Calculated properties

* P on Si's site with added H near the interface of SiO2 on Si(001), 3.7 Å into the Si from interface 1: TASK (remark: one site in one model; one charge is only metastable; its depth differs with its charge; the same calculation in HSE06 missed its lab check) transition level above valence band of Si (+1/0) -0.16 eV